Q: What does r2SCAN+rVV10 on rev-vdW-DF2 geometries give for an ordered monolayer of the thiol C6H6S (R-SH → RS* + ½ H2, R = phenyl) on adsorbate-free Cu(111) surface (3.64 molecules per nm², 1 per cell) (remark: not checked against measurements)?
A: The work function Φ of the uncoated substrate is 4.95 eV.